DFT results

the gas-phase reaction BCl2(SMe) → BCl2 + SMe was studied in PBE0-D3(BJ), where its B-L bond length in the reactant (L = leaving ligand, bound through S) equals 1.776 angstrom, its sum of Wiberg-Mayer bond orders to the leaving ligand equals 1.34, its relaxed force constant of the bond that breaks equals 355 N/m, its sum of Bader atomic charges over the leaving ligand in the reactant equals -0.53 e and its electronic bond dissociation energy without fragment relaxation equals 442 kJ mol⁻¹.